Calculated properties

1. rhombohedral Al2B3N5 (space group R3m, No. 160), under 10 GPa pressure: SCAN0 calculated minimum direct energy gap 6.276 eV
2. cubic Al4Ni3Pt (space group Im-3m, No. 229): GGA-PBEsol e-ph coupling constant 0.390, mean free path of electrons at 300 K 12.17 nm